Simulation summary

PBE+D3(BJ) run on indium gallium aluminum antimonide (InGaAlSb3) [#9] finished: electron effective mass = 0.02 mₑ
DFT (PBE) run on CuAu-ordered InGaP2 [P-4m2], +2% biaxial strain in the (001) plane finished: lattice constant a = 4.123 Å, c lattice constant = 5.653 Å, mass per unit volume = 4.260 g/cm^3, average nearest-neighbor distance ⟨d_NN⟩ = 2.468 Å, minimum distance from P to its nearest neighbors = 2.435 Å, first-shell P bond distance (max.) = 2.567 Å
r2SCAN meta-GGA run on Sr2TiVO6 [P4/mmm], +1.5% shear strain between [100] and [001] finished: average nearest-neighbor distance ⟨d_NN⟩ = 2.091 Å, minimum distance from Sr to its nearest neighbors = 2.719 Å, first-shell Sr bond distance (max.) = 2.773 Å
GFN1-xTB (tight binding) run on In5P3As2 [#160] (remark: without LO-TO splitting) finished: maximum zone-center phonon frequency (no LO-TO splitting) = 348 cm-1